Simulation summary

With r2SCAN+rVV10, we obtain for monoclinic CsRbTlCl₃ (P2₁/m, no. 11) a hole mass (along b) of 6.3 m_e, a hole mass (at 21° from a) of 12 m_e and a hole mass (at 3° from [101]) of 26 m_e.
With r²SCAN, we obtain for tetragonal La₂PdAl (P4/mmm, no. 123) a bulk modulus of 61 GPa.
Calculations on tetragonal Ba₂CrHfO₆ (I4/mmm, no. 139) with r2SCAN+U yield a largest spin moment within a sphere of 1.70 μB.
With r²SCAN, we obtain for tetragonal Ca₃AuZn₂ (P4/mmm, no. 123) an absorption of a small sphere in water (400 to 700 nm) of 39 μm²/μm³ and an absorption of a small sphere in water (700 to 1350 nm) of 3.7 μm²/μm³.
With r²SCAN, we obtain for rhombohedral ZrFe₆Ge₄ (R3̄m, no. 166) a mean Bader charge (Zr) of 1.49 e, a mean Bader charge (Fe) of 0.21 e and a mean Bader charge (Ge) of -0.69 e.
With HSE, we obtain for VOF (C2) a sizes of the largest moments within atomic spheres (V) of 1.52 μB.
With r²SCAN, we obtain for rhombohedral ScTiP₂ (R3̄m, no. 166) a unscreened plasma energy of free electrons of 4.45 eV, a least unscreened plasma energy over polarisations of 4.34 eV, a lowest plasmon of 18.71 eV, a sunlight absorbed by an opaque piece of 52 %, a daylight through a 10 nm film of 33 % and a width of hyperbolic range of 0.00 eV.
Calculations on Ga3Al7 (C2/m) with r²SCAN yield an electrons per atom (filled shells, Ga 4s) of 1.1, a band centre from the Fermi level (filled shells, Ga 4s) of -5.83 eV, an electrons per atom (filled shells, Ga 4p) of 2.1, a band centre from the Fermi level (filled shells, Ga 4p) of -4.47 eV, an electrons per atom (filled shells, Al 3p) of 2.0 and a band centre from the Fermi level (filled shells, Al 3p) of -4.73 eV.
Calculations on tetragonal CaBi₂Cu₂O₄Se₂ (I4/mmm, no. 139) with r2SCAN+rVV10 yield a wavelength (dip in reflectance) of 740 nm and a reflectance (dip in reflectance) of 4 %.
With r²SCAN, we obtain for BaAu11Al (C2/m) a volume of 20 Å³ per atom.
With r²SCAN, we obtain for hexagonal Zr₁₀Ir₃Pt₃ (P6̄2m, no. 189) an interband ε2 (0.5 eV) of 70, an interband ε2 (0.75 eV) of 41, an interband ε2 (1 eV) of 34, an interband ε2 (1.25 eV) of 32, an interband ε2 (1.5 eV) of 30 and an interband ε2 (2 eV) of 25.
With r²SCAN, we obtain for orthorhombic Pd₁₄CuBi (Amm2, no. 38) a states at the Fermi level per eV per atom of its element (Pd 4d) of 1.20, a states at the Fermi level per eV per atom of its element (Cu 3d) of 0.13, a states at the Fermi level per eV per atom of its element (Bi 6s) of 0.095 and a states at the Fermi level per eV per atom of its element (Bi 6p) of 0.24.
With r²SCAN, we obtain for Ca2PtSi3 (Fmmm) a mean Bader charge (Ca) of 1.43 e, a mean Bader charge (Pt) of -1.92 e and a mean Bader charge (Si) of -0.31 e.
Calculations on tetragonal VFe₅Al₄ (P4/mmm, no. 123) with r²SCAN yield a magnetisation of 0.25 T and a spin polarisation at Fermi level of -48 %.
With r²SCAN, we obtain for hexagonal Hf₆ZrTi₂ (P6/mmm, no. 191) an interband ε2 (0.5 eV) of 63, an interband ε2 (0.75 eV) of 53, an interband ε2 (1 eV) of 41, an interband ε2 (1.25 eV) of 29, an interband ε2 (1.5 eV) of 24 and an interband ε2 (2 eV) of 24.
With r2SCAN+rVV10 shifted to the HSE06 gap, we obtain for triclinic C₁₁H₁₁CdN₃O₈ (P1̄, no. 2) an onset of direct absorption at 1 per μm of 3.17 eV, a computed onset above band gap of 0.05 eV, an onset of direct absorption at 10 per μm of 4.33 eV, a direct absorption at 589 nm of 0.00 per μm and an efficiency of an ideal solar cell 0.5 μm thick by direct absorption of 1.4 %.
Calculations on hexagonal Eu(OH)Cl (P6₃mc, no. 186) with r²SCAN yield a magnetisation of 1.13 T.
Calculations on Y3ZnAl2 (P-3m1) with r²SCAN yield a field gradient Vzz (Zn) of 0.20 ×10²¹ V/m², a field gradient's asymmetry (Zn) of 0.00, a quadrupole coupling size (Zn) of 0.593 MHz and a highest NQR line (Zn) of 0.178 MHz.
With r²SCAN, we obtain for orthorhombic DyCoGa (Pnma, no. 62) an elastic constant (C44) of 46.8 GPa, an elastic constant (C55) of 51.9 GPa and an elastic constant (C66) of 51.6 GPa.
Calculations on tetragonal NaZn₂AlTe₄ (I4̄2m, no. 121) with r2SCAN+rVV10 yield a distance to the next valence band of 0.02 eV.
Calculations on zincblende BeO with r²SCAN yield a gap slope with pressure of 9.7 meV/GPa, a computed gap slope with log volume of -2.20 eV, a computed least direct gap slope with log volume of -11.1 eV and a hydrostatic bulk modulus of 226 GPa. As measured, BeO (wurtzite, P63mc) has a bulk modulus of 224 GPa.
Calculations on tetragonal CuSnOS (P4/nmm, no. 129) with r2SCAN+rVV10 yield an absorption of a small sphere in water (400 to 700 nm) of 9.3 μm²/μm³ and an absorption of a small sphere in water (700 to 1350 nm) of 22 μm²/μm³.
With r²SCAN, we obtain for tetragonal Ca₂RhPdN (P4/mmm, no. 123) a shear modulus of 35.2 GPa, a Young's modulus of 93.1 GPa, a Poisson ratio of 0.32, a density of 5.46 g/cm³, a hydrostatic bulk modulus of 75.6 GPa and a universal anisotropy index of 4.2.
With r²SCAN, we obtain for Cd5(PO4)3Cl (P63/m) an energy above hull of 0.0 meV/atom, a cohesive energy of 4.43 eV/atom and a density of 5.48 g/cm³.